Simulation summary

| crystal | symmetry | case | functional | remark | result |
|---|---|---|---|---|---|
| beta-silicon nitride | - | Ag_Si, charge 0, spin 3/2, about Cs symmetry, nucleus: Ag with 4 N at 1.97 to 2.05 Å, part of the defect, 1.97 Å from the atom with the most spin | r2SCAN on HSE06 geometries | - | Voronoi atomic spin population ρ 0.703 electrons |
| GaP (gallium(III) phosphide) | - | Cd_Ga–V_P, charge +1, spin 1/2, about Cs symmetry, nucleus: Cd with 3 P at 2.49 Å, part of the defect, 3.96 Å from the atom with the most spin | r2SCAN on HSE06 geometries | this charge is never the stable one | Voronoi atomic spin population ρ 0.120 electrons |
| 3C-SiC | F-43m | Fe on Si's site, 3C polytype, charge +2, spin 1, about Td symmetry, nucleus: Si with 4 C at 1.88 to 1.89 Å, 4.37 Å from the atom with the most spin, mean of 6 alike | PBEsol on HSE06 geometries | may be spin-contaminated | Voronoi atomic spin population ρ 0.000 electrons |
| hexagonal lanthana | P-3m1 | Si_La–Zr_La, charge +1, spin 1/2, about Cs symmetry, nucleus: La with 7 O at 2.40 to 2.66 Å, 4.01 Å from the atom with the most spin, mean of 2 alike | PBEsol on HSE06 geometries | this charge is never the stable one | Voronoi atomic spin population ρ 0.006 electrons |
| zinc blende Si0.5Ge0.5 | - | Sn_Ge–V_Si, an ordered alloy, charge 0, spin 1, about C3v symmetry, nucleus: Si with 4 Ge at 2.40 Å, 6.09 Å from the atom with the most spin, mean of 6 alike | HSE06 | the ground state is unsure; probably depends on the cell's size | Voronoi atomic spin population ρ 0.014 electrons; site-projected net spin of s character (PAW sphere) 0.001 electrons; Np↑ − Np↓ in the atom's PAW sphere 0.005 electrons; integrated d spin density inside the atomic PAW sphere 0.001 electrons |
| ZnO (zinc(II) oxide) | - | Cu_Zn–Na_Zn, charge -1, spin 1/2, about Cs symmetry, nucleus: Cu with 4 O at 1.86 to 2.00 Å, part of the defect and with the most spin | HSE06 | - | Voronoi atomic spin population ρ 0.782 electrons; site-projected net spin of s character (PAW sphere) 0.008 electrons; Np↑ − Np↓ in the atom's PAW sphere 0.008 electrons; integrated d spin density inside the atomic PAW sphere 0.754 electrons |
| cubic yttria | Ia-3 | Ca_Y–Ca_Y, charge -1, spin 1/2, on the Y site with 6 O at a mean 2.28 Å and the Y site with 6 O at a mean 2.28 Å, about C1 symmetry, nucleus: Y with 6 O at 2.23 to 2.32 Å, 2.32 Å from the atom with the most spin | DD-PBE0 on HSE06 geometries | this charge is never the stable one | Voronoi atomic spin population ρ -0.009 electrons |
| monoclinic hafnia | - | Si_Hf–Sn_Hf, charge +1, spin 1/2, about C1 symmetry, nucleus: Sn with 6 O at 1.99 to 2.11 Å, part of the defect, 4.86 Å from the atom with the most spin | PBEsol on HSE06 geometries | - | Voronoi atomic spin population ρ 0.000 electrons |
| GaN (gallium(III) nitride) | - | As_N–Fe_Ga, charge 0, spin 5/2, about C3v symmetry, nucleus: Fe with 3 N at 1.95 Å and 1 As at 2.30 Å, part of the defect and with the most spin | HSE06 | - | Voronoi atomic spin population ρ 4.000 electrons; site-projected net spin of s character (PAW sphere) 0.020 electrons; Np↑ − Np↓ in the atom's PAW sphere 0.089 electrons; integrated d spin density inside the atomic PAW sphere 3.797 electrons |
| InP (indium(III) phosphide) | - | Au_In, charge +1, spin 3/2, about Td symmetry, nucleus: P with 4 In at 2.56 Å, 10.54 Å from the atom with the most spin, mean of 12 alike | r2SCAN on HSE06 geometries | the ground state is unsure | Voronoi atomic spin population ρ 0.012 electrons |
| sapphire (aluminum oxide) | - | Rh_i, charge +1, spin 1, about S6 symmetry, nucleus: Rh with 6 O at 2.15 Å and 2 Al at 2.24 Å, part of the defect and with the most spin | PBEsol on HSE06 geometries | - | Voronoi atomic spin population ρ 1.405 electrons |
| AlN (aluminum nitride) | - | Fe_Al, charge +1, spin 2, about C3v symmetry, nucleus: Al with 4 N at 1.87 to 1.90 Å, 3.14 Å from the atom with the most spin, mean of 6 alike | r2SCAN on HSE06 geometries | - | Voronoi atomic spin population ρ 0.013 electrons |
| C (carbon) | Fd-3m | Zn_C, charge -1, spin 1/2, about C3v symmetry, nucleus: C with 4 C at 1.49 to 1.56 Å, 1.49 Å from the atom with the most spin, mean of 3 alike | r2SCAN on HSE06 geometries | - | Voronoi atomic spin population ρ 0.000 electrons |
| ZrSiO4 | I41/amd | F on O's site next to a vacancy of O, charge -2, spin 1/2, about Cs symmetry, nucleus: Si with 4 O at 1.63 to 1.67 Å, 2.8 Å from the atom with the most spin | DD-PBE0 on HSE06 geometries | - | Voronoi atomic spin population ρ -0.009 electrons |
| ordered Hf0.5Zr0.5O2 | Pc | C_O–Si_Hf, polar orthorhombic phase, Hf and Zr in alternate (001) planes, charge -1, spin 1/2, on the O site with 2 Hf and 2 Zr at a mean 2.19 Å, about C1 symmetry, nucleus: Hf with 6 O at 2.04 to 2.36 Å and 1 C at 2.35 Å, 2.35 Å from the atom with the most spin | PBEsol on HSE06 geometries | this charge is never the stable one | Voronoi atomic spin population ρ 0.037 electrons |
| HfSiO4 | I41/amd | B on Si's site next to P on Si's site, charge +1, spin 1/2, about Cs symmetry, nucleus: Hf with 8 O at 2.06 to 2.32 Å, 2.32 Å from the atom with the most spin | PBEsol on HSE06 geometries | - | Voronoi atomic spin population ρ -0.006 electrons |
| monoclinic ZrO2 | P21/c | Ca on Zr's site next to Ta on Zr's site, charge 0, spin 1/2, about C1 symmetry, nucleus: Ta with 7 O at 1.85 to 2.27 Å, part of the defect, 4.4 Å from the atom with the most spin | HSE06 | this charge is never the stable one | Voronoi atomic spin population ρ 0.000 electrons |
| bixbyite indium(III) oxide | - | Ir_In, charge +3, spin 3/2, on the In site with 6 O at a mean 2.18 Å, about S6 symmetry, nucleus: Ir with 6 O at 1.93 Å, part of the defect and with the most spin | r2SCAN on HSE06 geometries | - | Voronoi atomic spin population ρ 1.486 electrons |
| Si2N2O | Cmc21 | B on Si's site next to P on Si's site, charge -1, spin 1/2, about C1 symmetry, nucleus: Si with 1 O at 1.63 Å and 3 N at 1.71 to 1.73 Å, 4.65 Å from the atom with the most spin | HSE06 | this charge is never the stable one | Voronoi atomic spin population ρ 0.008 electrons; site-projected net spin of s character (PAW sphere) 0.001 electrons; Np↑ − Np↓ in the atom's PAW sphere 0.003 electrons; integrated d spin density inside the atomic PAW sphere 0.001 electrons |
| Ge (germanium) | - | In_Ge–S_Ge, at the measured lattice, charge 0, spin 1/2, about C3v symmetry, nucleus: Ge with 4 Ge at 2.45 Å, 7.93 Å from the atom with the most spin, mean of 6 alike | PBEsol on HSE06 geometries | the cell is far too small for this state; sensitive to the k-mesh | Voronoi atomic spin population ρ 0.009 electrons |
| GaAs (gallium(III) arsenide) | - | B_Ga–V_As, charge 0, spin 1/2, about Cs symmetry, nucleus: Ga with 4 As at 2.44 to 2.49 Å, 3.9 Å from the atom with the most spin, mean of 2 alike | r2SCAN on HSE06 geometries | this charge is never the stable one | Voronoi atomic spin population ρ 0.008 electrons |
| rutile SnO2 | P42/mnm | Ga on Sn's site next to Nb on Sn's site, charge +1, spin 1/2, about Cs symmetry, nucleus: Nb with 6 O at 1.86 to 2.09 Å, part of the defect, 4.81 Å from the atom with the most spin | HSE06 | - | Voronoi atomic spin population ρ 0.000 electrons |
| rutile (titania) | - | Mg_Ti–V_O, charge -1, spin 1/2, about C1 symmetry, nucleus: Ti with 6 O at 1.91 to 2.03 Å, 3.53 Å from the atom with the most spin, mean of 2 alike | HSE06 | - | Voronoi atomic spin population ρ 0.015 electrons; site-projected net spin of s character (PAW sphere) 0.001 electrons; integrated d spin density inside the atomic PAW sphere 0.015 electrons |
| Si (silicon) | - | Au_Si–Fe_i, charge -1, spin 2, about Cs symmetry, nucleus: Si with 4 Si at 2.34 to 2.41 Å and 1 Fe at 2.57 Å, 2.57 Å from the atom with the most spin | PBEsol on HSE06 geometries | the ground state is unsure; another electronic state than HSE06's; not a gapped ground state in this method | Voronoi atomic spin population ρ 0.059 electrons |